- wurtzite ZnO alloyed with Cd at 8.33% of the cation sites, (0001) film at +1% biaxial strain, one quasi-random Zn44Cd4O48 cell: r2SCAN (remark: not checked against measurements) a 3.300 Å, c 5.191 Å